DFT results

CaZn₂ intermetallic (space group #74) (r2SCAN structure, axes a < b < c) was studied in HSE06 + Boltzmann transport with a constant relaxation time (remark: the same calculation in r2SCAN missed its lab check on Hall coefficients for a constant mean free path; the mean Hall coefficient's sign depends on the scattering that is assumed), where its ordinary RH (B ∥ a, B → 0, 295 K) equals -1.51 ×10⁻¹⁰ m³/C, its ordinary RH (B ∥ b, B → 0, 295 K) equals 0.863 ×10⁻¹⁰ m³/C, its low-field ordinary Hall coeff. (295 K, B ∥ c, n-type negative) equals 2.05 ×10⁻¹⁰ m³/C and its orientationally averaged weak-field ordinary Hall coefficient at 295 K equals 0.466 ×10⁻¹⁰ m³/C.
Within RPBE + Boltzmann transport with electron-phonon scattering, D022 HfGa₃ (space group #139) (remark: the same calculation in r2SCAN missed its lab check on Hall coefficients for a constant mean free path; the functionals disagree on the Hall coefficient's sign) is found to have an ordinary RH (B ∥ a, B → 0, 295 K) of -0.409 ×10⁻¹⁰ m³/C, a low-field ordinary Hall coeff. (295 K, B ∥ c, n-type negative) of 0.317 ×10⁻¹⁰ m³/C, an orientationally averaged weak-field ordinary Hall coefficient at 295 K of -0.167 ×10⁻¹⁰ m³/C and a Hall mobility μH limited by electron-phonon scattering (T = 295 K, from orientationally averaged quantities) of 1.3 cm²/(V s).
Within r2SCAN + SOC + Boltzmann transport with a constant relaxation time, Li₂MgTl intermetallic (space group #225) (r2SCAN structure) (remark: the same calculation in r2SCAN missed its lab check on Hall coefficients for a constant mean free path) is found to have a weak-field ordinary Hall coefficient at 295 K of 0.475 ×10⁻¹⁰ m³/C.
Within LAK + Boltzmann transport with a constant relaxation time, zirconium nickel phosphide (Zr₂NiP) (space group #11) (r2SCAN structure, axes b < a < c) (remark: the same calculation in r2SCAN missed its lab check on Hall coefficients for a constant mean free path; so anisotropic that a polycrystal's value can lie far from the mean) is found to have an orientationally averaged weak-field ordinary Hall coefficient at 295 K of 1.63 ×10⁻¹⁰ m³/C.
MoPt2 (space group Immm) (r2SCAN structure, axes a < b < c) was studied in r2SCAN + Boltzmann transport with a constant relaxation time (remark: this method missed its lab check on Hall coefficients for a constant mean free path; the lattice has imaginary phonons at 295 K in one or more functionals; so anisotropic that a polycrystal's value can lie far from the mean), where its ordinary RH (B ∥ a, B → 0, 295 K) equals 4.08 ×10⁻¹⁰ m³/C, its ordinary RH (B ∥ b, B → 0, 295 K) equals 0.895 ×10⁻¹⁰ m³/C, its low-field ordinary Hall coeff. (295 K, B ∥ c, n-type negative) equals 1.81 ×10⁻¹⁰ m³/C and its orientationally averaged weak-field ordinary Hall coefficient at 295 K equals 2.26 ×10⁻¹⁰ m³/C.
Within PBEsol + Boltzmann transport with a constant relaxation time, HfSiTe (space group P4/nmm) (r2SCAN structure) (remark: the same calculation in r2SCAN missed its lab check on Hall coefficients for a constant mean free path; without dispersion, so weakly bound layers or chains may lie too far apart; so anisotropic that a polycrystal's value can lie far from the mean) is found to have an ordinary RH (B ∥ a, B → 0, 295 K) of -3.22 ×10⁻¹⁰ m³/C, a low-field ordinary Hall coeff. (295 K, B ∥ c, n-type negative) of 1.68 ×10⁻¹⁰ m³/C and an orientationally averaged weak-field ordinary Hall coefficient at 295 K of -1.59 ×10⁻¹⁰ m³/C.
Within LAK + Boltzmann transport with a constant relaxation time, rhodium silicide (RhSi) (space group #14) (r2SCAN structure, axes a < b < c) (remark: the same calculation in r2SCAN missed its lab check on Hall coefficients for a constant mean free path) is found to have an orientationally averaged weak-field ordinary Hall coefficient at 295 K of 22.5 ×10⁻¹⁰ m³/C.
SrPdAs (space group P63/mmc) (r2SCAN structure) was studied in r2SCAN + SOC + Boltzmann transport with a constant mean free path (remark: the same calculation in r2SCAN missed its lab check; so anisotropic that a polycrystal's value can lie far from the mean), where its ordinary RH (B ∥ a, B → 0, 295 K) equals 9.09 ×10⁻¹⁰ m³/C, its low-field ordinary Hall coeff. (295 K, B ∥ c, n-type negative) equals 4.87 ×10⁻¹⁰ m³/C and its orientationally averaged weak-field ordinary Hall coefficient at 295 K equals 7.68 ×10⁻¹⁰ m³/C.
strontium copper antimonide (SrCu₂Sb₂) (space group #129) (r2SCAN structure) was studied in PBEsol + Boltzmann transport with a constant relaxation time (remark: the same calculation in r2SCAN missed its lab check on Hall coefficients for a constant mean free path; so anisotropic that a polycrystal's value can lie far from the mean), where its ordinary RH (B ∥ a, B → 0, 295 K) equals 6.35 ×10⁻¹⁰ m³/C, its low-field ordinary Hall coeff. (295 K, B ∥ c, n-type negative) equals 1.40 ×10⁻¹⁰ m³/C and its orientationally averaged weak-field ordinary Hall coefficient at 295 K equals 4.70 ×10⁻¹⁰ m³/C.
Within r2SCAN + SOC + Boltzmann transport with a constant mean free path, calcium rhodium phosphide (CaRh₂P₂) (space group #139) (r2SCAN structure) (remark: the same calculation in r2SCAN missed its lab check; so anisotropic that a polycrystal's value can lie far from the mean) is found to have an ordinary RH (B ∥ a, B → 0, 295 K) of 0.191 ×10⁻¹⁰ m³/C, a low-field ordinary Hall coeff. (295 K, B ∥ c, n-type negative) of 1.66 ×10⁻¹⁰ m³/C and an orientationally averaged weak-field ordinary Hall coefficient at 295 K of 0.680 ×10⁻¹⁰ m³/C.
Rb2LaNb2O7 (space group Cmcm) (r2SCAN structure, axes c < b < a) was studied in HSE06 + Boltzmann transport with a constant mean free path (remark: the same calculation in r2SCAN missed its lab check; the mean Hall coefficient's sign depends on the scattering that is assumed; may not be converged; so anisotropic that a polycrystal's value can lie far from the mean; numerically unsure, as it hardly conducts in one direction), where its ordinary RH (B ∥ a, B → 0, 295 K) equals -11.4 ×10⁻¹⁰ m³/C, its ordinary RH (B ∥ b, B → 0, 295 K) equals -11.6 ×10⁻¹⁰ m³/C, its low-field ordinary Hall coeff. (295 K, B ∥ c, n-type negative) equals -9.99 ×10⁻¹⁰ m³/C and its orientationally averaged weak-field ordinary Hall coefficient at 295 K equals -11.0 ×10⁻¹⁰ m³/C.
ZrNiAl-type LaPdSn (r2SCAN structure) was studied in r2SCAN + SOC + Boltzmann transport with a constant mean free path (remark: the same calculation in r2SCAN missed its lab check; so anisotropic that a polycrystal's value can lie far from the mean), where its ordinary RH (B ∥ a, B → 0, 295 K) equals 5.82 ×10⁻¹⁰ m³/C, its low-field ordinary Hall coeff. (295 K, B ∥ c, n-type negative) equals -43.3 ×10⁻¹⁰ m³/C and its orientationally averaged weak-field ordinary Hall coefficient at 295 K equals -10.6 ×10⁻¹⁰ m³/C.
Within HSE06 + Boltzmann transport with a constant mean free path, CaPdAl intermetallic (space group #57) (r2SCAN structure, axes c < a < b) (remark: the same calculation in r2SCAN missed its lab check; so anisotropic that a polycrystal's value can lie far from the mean) is found to have an ordinary RH (B ∥ a, B → 0, 295 K) of 0.359 ×10⁻¹⁰ m³/C, an ordinary RH (B ∥ b, B → 0, 295 K) of -8.33 ×10⁻¹⁰ m³/C, a low-field ordinary Hall coeff. (295 K, B ∥ c, n-type negative) of -10.4 ×10⁻¹⁰ m³/C and an orientationally averaged weak-field ordinary Hall coefficient at 295 K of -6.12 ×10⁻¹⁰ m³/C.
Within HSE06 + Boltzmann transport with a constant relaxation time, Pd₃Ga₇ intermetallic (space group #229) (r2SCAN structure) (remark: the same calculation in r2SCAN missed its lab check on Hall coefficients for a constant mean free path; the mean Hall coefficient's sign depends on the scattering that is assumed) is found to have a weak-field ordinary Hall coefficient at 295 K of -0.768 ×10⁻¹⁰ m³/C.
Within r2SCAN + SOC + Boltzmann transport with a constant mean free path, NiBi₃ intermetallic (space group #62) (r2SCAN structure, axes b < a < c) (remark: the same calculation in r2SCAN missed its lab check; without dispersion, so weakly bound layers or chains may lie too far apart; a component's sign depends on the scattering that is assumed; so anisotropic that a polycrystal's value can lie far from the mean) is found to have an ordinary RH (B ∥ a, B → 0, 295 K) of 1.17 ×10⁻¹⁰ m³/C, an ordinary RH (B ∥ b, B → 0, 295 K) of -14.8 ×10⁻¹⁰ m³/C, a low-field ordinary Hall coeff. (295 K, B ∥ c, n-type negative) of 6.53 ×10⁻¹⁰ m³/C and an orientationally averaged weak-field ordinary Hall coefficient at 295 K of -2.35 ×10⁻¹⁰ m³/C.
Mg₃Ir intermetallic (space group #185) (r2SCAN structure) was studied in HSE06 + Boltzmann transport with a constant mean free path (remark: the same calculation in r2SCAN missed its lab check; the mean Hall coefficient's sign depends on the scattering that is assumed), where its ordinary RH (B ∥ a, B → 0, 295 K) equals -0.261 ×10⁻¹⁰ m³/C, its low-field ordinary Hall coeff. (295 K, B ∥ c, n-type negative) equals -0.188 ×10⁻¹⁰ m³/C and its orientationally averaged weak-field ordinary Hall coefficient at 295 K equals -0.237 ×10⁻¹⁰ m³/C.